Calculated properties

Q: What does transition-state theory on ωB97M-V//r2SCAN+rVV10 give for the reaction Hf-O-H* + Zr(NMe2)4 → Hf-O-Zr(NMe2)3* + HNMe2 (next cycle's ligand exchange; following O-H* + HfCl4 → O-HfCl3* + HCl and then O-HfCl3* + H2O → O-HfCl2(OH)* + HCl and then O-HfCl2(OH)* + H2O → O-HfCl(OH)2* + HCl and then O-HfCl(OH)2* + H2O → O-Hf(OH)3* + HCl; the grafted Hf is bonded to one O and one OH of the surface) on α-cristobalite SiO₂(101) with single silanols (one OH per surface Si) at 4.9 per nm² (periodic surface cell, 1.63 nm²) (remark: r2SCAN+rVV10 missed its lab check on barriers; the products lie above the transition state)?
A: The log10 of the rate constant of crossing the barrier in s⁻¹ (from the adsorbed state, 100 °C) is 9.2, the log10 of the rate constant of crossing the barrier in s⁻¹ (from the adsorbed state, 200 °C) is 9.9, the log10 of the rate constant of crossing the barrier in s⁻¹ (from the adsorbed state, 300 °C) is 10.4 and the log10 of the rate constant of crossing the barrier in s⁻¹ (from the adsorbed state, 400 °C) is 10.7.

Task: estimate the r2SCAN with semicore states result for a Ga atom (bonded to 4 O at 1.84 to 1.85 Å) in low-density amorphous structure of InGaZnO₄ at 5.53 grams per cubic centimetre (undefected host, quenched structure no. 3) (remark: such values missed their lab check; a learned potential made the glass).
Answer: quadrupole coupling C_Q of ⁷¹Ga 13.6 MHz

Q: What does RPBE//rev-vdW-DF2 give for H transfer from adsorbed cyclo[CH₂CH₂CH₂CHCHCH] to the Cu(111) surface to form adsorbed chd (chd: 1,3-cyclohexadiene) (remark: not checked against measurements)?
A: The reaction energy (each species adsorbed separately) is 0.24 eV.

Q: What does r2SCAN+rVV10 give for non-polar orthorhombic (Pbcn) HfO2 with Al on 12.5% of the cation sites and compensating vacancies on 3.12% of the O sites, with the dopants filling adjacent cation planes in turn, normal to the polar phase's c axis (fully relaxed Hf₂₈Al₄O₆₂ supercell)?
A: The mean Bader charge of Al is 2.59 e, the mean Bader charge of Hf is 2.73 e and the mean Bader charge of O is -1.40 e.

Q: What does CCSD(T) with measured sublimation enthalpies give for the reaction Ru(PhEt)(chd)(g) → Ru(s) + cyclo[C(CHCH2)CHCHCHCHCH](g) + C6H6(g) + 2 H2(g) (PhEt: ethylbenzene, chd: 1,3-cyclohexadiene)?
A: The reaction enthalpy at 298 K is 0.52 eV.

Q: What does rev-vdW-DF2//PBE0-D3(BJ) give for the gas-phase reaction Ta(CH3O)5 → TaH(CH3O)4 + HCHO (remark: not checked against measurements)?
A: The reaction enthalpy at 298 K is 204.6 kJ/mol.

Task: estimate the B2GP-PLYP-D3(BJ)//ωB97X-D3(BJ) result for gaseous CH2(SiMe3)2 (name: bis(trimethylsilyl)methane).
Answer: vertical ionization energy 9.58 eV and adiabatic ionization energy 8.70 eV

Task: estimate the rev-vdW-DF2 result for BH₃ on Ir(111).
Answer: zero-point energy change on adsorption -0.01 eV, net Bader charge on the adsorbate 0.02 e, work function change on adsorption (one adsorbate per 1.03 nm²) -0.34 eV and highest harmonic wavenumber of the adsorbate 1781 cm-1

Task: estimate the HSE06-D3(BJ)//r2SCAN+rVV10 result for the reaction CF3C2H4SH → C3H4F3S* + H* (by S-H scission) on OH-terminated amorphous Al₂O₃ (7.2 OH nm⁻²) (simulation cell cross-section 1.11 nm²) (remark: r2SCAN+rVV10 missed its lab check on barriers; a lower path may exist; one patch of a glass that a learned potential made; the slab has a lower form).
Answer: activation barrier (from the adsorbed state) 0.88 eV and transition-state energy (relative to the separated reactants) -0.10 eV

Q: What does RPA@PBEsol//r2SCAN+rVV10 give for NH₃ on a (2×1)-O overlayer at threefold hollows on Mo(110), θ_O = 1/2 ML (molecularly adsorbed at 0.89 per nm²) (remark: not checked against measurements)?
A: The adsorption energy (negative if bound) is -1.07 eV.

Q: What does a collision-limit estimate on PBE0-D3(BJ) give for the gas-phase reaction AlMe3(OMe2) → AlMe3 + Me2O (remark: not checked against measurements)?
A: The log10 of an upper bound on the high-pressure rate constant in s⁻¹ (200 °C) is 9.6, the log10 of an upper bound on the high-pressure rate constant in s⁻¹ (300 °C) is 11.0 and the log10 of an upper bound on the high-pressure rate constant in s⁻¹ (400 °C) is 12.0.

Task: estimate the HSE06 + Boltzmann transport with a constant mean free path result for thallium monotelluride (space group I4/mcm) (DFT-r2SCAN optimised crystal structure) (remark: the same calculation in r2SCAN missed its lab check; without dispersion, so weakly bound layers or chains may lie too far apart; a component's sign depends on the scattering that is assumed; so anisotropic that a polycrystal's value can lie far from the mean).
Answer: ordinary weak-field Hall coefficient at 295 K (negative if electron-like) (field along a) 18.2 ×10⁻¹⁰ m³/C, ordinary weak-field Hall coefficient at 295 K (negative if electron-like) (field along c) 28.6 ×10⁻¹⁰ m³/C and ordinary weak-field Hall coefficient at 295 K (negative if electron-like) (averaged over directions) 21.6 ×10⁻¹⁰ m³/C